Bi2 Cu1 Fe1 O6 in R3, neutral oxygen-site vacancy (V_O)
functional: r2SCAN+U
total magnetic moment change ΔM upon vacancy formation: 2 μ_B

As2 O8 Pb3 in R-3m
functional: HSE06
calculated minimum direct band gap: 4.40 eV